Calculated properties

crystal	symmetry	system	functional	remark	m$_e$* [m_0]
In$_2$Al$_5$As$_6$P	R3m, no. 160	-	SCAN+rVV10	-	0.34
ScCsSe$_2$O$_8$	P$\bar{3}$m1, no. 164	-	PBEsol	-	0.63
Al$_4$B$_3$Sb$_7$	Imm2, no. 44	-	r²SCAN	doubtful	0.20
Nb$_2$Re$_2$S$_7$Te	Pm, no. 6	-	optB86b-vdW	-	1.31
Ca$_2$HfTiO$_6$	I4/m, no. 87	-	vdW-DF2	doubtful	1.10
ScHOSe	Cmc21	-	rev-vdW-DF2	doubtful	1.76
RbMgAgTe$_2$	I$\bar{4}$m2, no. 119	-	r²SCAN	-	0.19
Sc2VAsO8	I-4	+1% uniaxial strain along [001]	r²SCAN	-	3.47
BaSrSbI	R3m, no. 160	-	TASK	-	0.45
C$_{12}$H$_9$NOS$_2$	P2$_1$/c, no. 14	at 2 GPa	rVV10	doubtful: the cell isn't fully relaxed	3.54
C18H12	C2/c	at 1 GPa	SCC-DFTB+LJ (tight binding)	doubtful	6.18
RaSnCl6	R-3	-	TASK	-	0.89
CrBrI$_2$	Cmcm, no. 63	-	r2SCAN+rVV10	not the ground state	0.68
alpha-SrAl$_2$O$_4$	-	(100) plane strained biaxially by -1%	PBEsol	-	0.41
C26H26Cl2N2S3	P-1	-	rVV10	-	1.91
BaZrN$_2$	P4/nmm, no. 129	uniaxial strain ∥ [001]: -1.5%	TASK	doubtful	0.33
C$_{10}$H$_5$ClO$_3$	P$\bar{1}$, no. 2	-	rVV10	doubtful	7.30
Mg6SeS2Te3	P31m	-	r²SCAN	-	0.25
YScTl$_2$Se$_4$	P2/m, no. 10	-	TASK	doubtful	1.00
cubic CaSiO3 perovskite	Pm-3m	at 9 GPa	r²SCAN	-	0.40
CdAlF$_5$	Immm, no. 71	-	TM	-	0.54
Sn4H8N2S2	C2/c	-	rev-vdW-DF2	-	0.63
BaGe$_3$O$_4$	P$\bar{6}$2c, no. 190	(10$\bar{1}$0) plane strained biaxially by +1.6%	r²SCAN	-	0.52
K$_2$FeSe$_2$O$_6$	R$\bar{3}$m, no. 166	-	OFR2	doubtful	8.05
Sn3O4	P21/c	-0.75% uniaxial strain along [001]	r2SCAN+rVV10	-	0.52
Y$_3$ScO$_6$	R3, no. 146	uniaxial strain ∥ [0001]: +0.8%	r²SCAN	doubtful	0.76
La$_2$Sn$_2$O$_7$ pyrochlore	-	-	PBEsol	-	0.35
TiPt2S6	R-3	at 1.5 GPa	HSE06+D3	-	1.11
C2H4N2S2	P21/c	at 1 GPa	LDA	-	1.36
Na$_2$SrSiSe$_4$	I$\bar{4}$2m, no. 121	-	MVS	-	0.46
PdPtSe$_2$O$_6$	P$\bar{1}$, no. 2	-3% strain along the [001] axis, no transverse cell relaxation	LDA	-	1.39
Zn$_3$SeTe$_2$	C222, no. 21	-	LDA	-	0.05